Formula & Space group & Case & Functional & E$_{vac}$ − E$_{F}$ [eV] \\
\hline
V$_{2}$MoCr & No. 123 & (110) slab, d$_{slab}$ = 6.3 Å & hybrid DFT (HSE06) & 4.8 \\
CoPtNi$_{2}$Al$_{4}$ & No. 99 & (110) slab, d$_{slab}$ = 6.1 Å & DFT (r2SCAN) & 4.9 \\